First-principles data

| crystal | symmetry | case | method | remark | result |
|---|---|---|---|---|---|
| SrCuO2 | Cmcm | Pd substituting for Cu, 1 in 8 | DFT-PBEsol | - | density of states within about 0.4 eV of the Fermi energy 0.183 states/eV per atom |
| TiRh3 | Pm-3m | Bi substituting for Ti, 11.1% Bi | DFT-PBEsol | - | density of states within about 0.4 eV of the Fermi energy 0.836 states/eV per atom |
| Al₂CoCuRh₂Ti₂ | P4̄m2 | Pb incorporated on the Al sublattice (Pb_Al), on 1 of 8 sublattice sites | DFT-r2SCAN | - | density of states within about 0.4 eV of the Fermi energy 0.484 states/eV per atom; spin polarization near E_F 30.54 %; total magnetic moment per cell 5.942 Bohr magnetons; maximum spin magnetic moment on a single atom 1.499 Bohr magnetons |
| MgLaPd2Ga | I-4m2 | - | DFT-r2SCAN | - | density of states within about 0.4 eV of the Fermi energy 0.557 states/eV per atom |
| AgSr₄ | Pm3̄m | neutral N interstitial (Nᵢ), calculated in a cell of 35 atoms | r2SCAN+D4 | - | density of states within about 0.4 eV of the Fermi energy 0.904 states/eV per atom |
| Fe6Ga4Si5Ge3 | Amm2 | - | optPBE-vdW | - | density of states within about 0.4 eV of the Fermi energy 0.406 states/eV per atom |
| AgAu₃Zn₄ | R3̄m | neutral vacant Au site (Va_Au) (14-fold site), calculated in a cell of 32 atoms | DFT-PBEsol | - | density of states within about 0.4 eV of the Fermi energy 0.250 states/eV per atom |
| C₅HfTa₂V₂ | R3m | N incorporated on the C sublattice (N_C) (next to 3 Hf and 3 Ta), on 1 of 20 sublattice sites | OFR2 | - | density of states within about 0.4 eV of the Fermi energy 0.398 states/eV per atom |
| Hf₃K₄S₈Ti | R3̄m | - | MS0 | - | density of states within about 0.4 eV of the Fermi energy 0.457 states/eV per atom |
| Sc₃Sn₂Zn₄ | P6̄2m | - | DFT (LDA) | - | density of states within about 0.4 eV of the Fermi energy 0.483 states/eV per atom |
| Ge₄Ta₃Zr₂ | P2₁/c | - | DFT-PBEsol | - | density of states within about 0.4 eV of the Fermi energy 0.364 states/eV per atom |
| MnPt₆Y | P4/mmm | neutral vacant Pt site (Va_Pt) (next to 2 Mn, 8 Pt and 2 Y), calculated in a cell of 32 atoms | DFT-PBEsol | - | density of states within about 0.4 eV of the Fermi energy 0.735 states/eV per atom; spin polarization near E_F 15.97 %; maximum spin magnetic moment on a single atom 3.865 Bohr magnetons |
| cubic niobium monocarbide | - | Rh incorporated on the Nb sublattice (Rh_Nb), on 1 of 27 sublattice sites | DFT (LDA) | - | density of states within about 0.4 eV of the Fermi energy 0.410 states/eV per atom |
| CNNb₂ | Cmc2₁ | S incorporated on the N sublattice (S_N), on 1 of 8 sublattice sites | DFT-PBEsol | - | density of states within about 0.4 eV of the Fermi energy 0.489 states/eV per atom |
| Fe₂VZn₃ | P4/mmm | - | DFT-HSE06 | - | density of states within about 0.4 eV of the Fermi energy 0.414 states/eV per atom; spin polarization near E_F -31.54 %; maximum spin magnetic moment on a single atom 3.186 Bohr magnetons |
| A15 SiW₃ | Pm3̄n | neutral vacant W site (Va_W), calculated in a cell of 32 atoms | DFT-PBEsol | - | density of states within about 0.4 eV of the Fermi energy 0.447 states/eV per atom |
| As₃GaLa₂Rh₄ | C222 | Ni incorporated on the Rh sublattice (Ni_Rh) (site 2 of 3), on 1 of 12 sublattice sites | HISS | - | density of states within about 0.4 eV of the Fermi energy 0.401 states/eV per atom |
| Mo₃S₇TeV | Pm | Sb incorporated on the S sublattice (Sb_S) (site 7 of 7), on 1 of 14 sublattice sites | HISS | - | density of states within about 0.4 eV of the Fermi energy 0.193 states/eV per atom |
| Ge₂Ni₃Sr | P6₃/mmc | - | HISS | - | density of states within about 0.4 eV of the Fermi energy 0.342 states/eV per atom |
| rock-salt indium(III) arsenide | Fm3̄m | neutral Ag interstitial (Agᵢ), calculated in a cell of 32 atoms | DFT-HSE06 | doubtful | density of states within about 0.4 eV of the Fermi energy 0.410 states/eV per atom |
| Ga₄Ni₃RuY₂ | P4̄m2 | neutral antisite Ru on the Y sublattice (Ru_Y), calculated in a cell of 30 atoms | mBEEF | - | density of states within about 0.4 eV of the Fermi energy 0.528 states/eV per atom |
| MoTa | I4/mmm | Nb incorporated on the Ta sublattice (Nb_Ta) (8-fold site), on 1 of 16 sublattice sites | r2SCAN+SOC | - | density of states within about 0.4 eV of the Fermi energy 0.649 states/eV per atom |
| Ag2CdSiSe2Te2 | Fmm2 | Bi substituting for Te, 1 in 8 | DFT-PBEsol | - | density of states within about 0.4 eV of the Fermi energy 0.107 states/eV per atom |
| AgAu₃Ga₄Sr₂ | P4̄m2 | - | DFT-HSE06 | - | density of states within about 0.4 eV of the Fermi energy 0.394 states/eV per atom |